Computed values

r2SCAN run on Ti5Sn2N3 (10-11) (R-3m) finished: surface energy per unit area = 1.39 J m-2